Computed values

DFT (r2SCAN) run on NiSi (Pnma, no. 62), N at a vacancy trap on the Ni sublattice, nitrogen with 3 Si and 1 Ni in its coordination shell finished: minimum N-Si distance = 1.80 Å, minimum N-Ni distance = 1.93 Å, N–vacancy distance (vacancy on the nearest ideal Ni site) = 1.02 Å